Simulation summary

brownmillerite-type Sr2In2O5, +2% strain applied along the [001] axis by HSE06 -> theoretical electronic band gap 2.35 eV
orthorhombic Mo1 Zr3 (Imma) by vdW-DF3-opt1 -> theoretical electronic band gap 0.00 eV
YAu2Si2 (I4/mmm), on the lattice of YCu2Si2 by HISS -> theoretical electronic band gap 0.00 eV
triclinic Ag1 Ba2 Cu1 O8 (P1) by LDA+U (remark: doubtful: it relaxed to a cell whose proportions differ from the given one's by over 8%) -> theoretical electronic band gap 0.82 eV
hexagonal C1 S1 Sc2 (P63/mmc) by vdW-DF-cx -> theoretical electronic band gap 0.00 eV
cubic Au1 Cu1 Mg1 Zn1 (F-43m) by HSE06 -> theoretical electronic band gap 0.00 eV
orthorhombic Ca1 O5 V2 (Pmmn) by HSE06 -> theoretical electronic band gap 3.25 eV
trigonal As2 Cs1 Rb1 Zn2 (P-3m1) by HLE16 -> theoretical electronic band gap 1.03 eV
tetragonal Ag1 Ga2 Li1 S4 (I-42m), biaxially strained by +2.4% in the (001) plane by GW (G0W0@r²SCAN) -> theoretical electronic band gap 2.73 eV
RbBrF6 (R-3m), +3% biaxial strain in the (10-10) plane, other dimensions held by HSE06 -> theoretical electronic band gap 5.35 eV
rhombohedral Ga1 N7 Sc6 (R-3) by evGW0@r²SCAN -> theoretical electronic band gap 1.43 eV
tetragonal Mo1 Pt4 W1 (P4/mmm) by HSE06 -> theoretical electronic band gap 0.00 eV